We ran PBEsol on K3Cs3TeS2Se3 (space group R3) and found that its ΔHf is -0.9 eV atom⁻¹.